| formula | space group | method | average volume per atom [Å3/atom] |
|---|---|---|---|
| inverse spinel nickel aluminate | P4<sub>1</sub>22, No. 91 | r²SCAN | 9 |